According to PBEsol, chalcopyrite CuGaTe₂ (space group I4̄2d) (+0.75% uniaxial strain along [001]) has a strain-induced change in total energy of 0.223 meV per atom and an axial stress under uniaxial loading (tensile positive) of 0.359 GPa.

At the r²SCAN+D3(BJ) level, HfZrS₃Te (space group P3m1) shows an average DOS within approximately ±0.2 eV of the Fermi level of 0.189 states/eV per atom.

According to TASK, ZnGeO₃ (space group R3̄) (on the lattice of ZnHfO3) has a calculated band gap of 2.6 eV.

At the PBEsol level, NaTl2NbSe4 (space group I-42m) (remark: doubtful) shows an electron band mass of 0.84 m_e.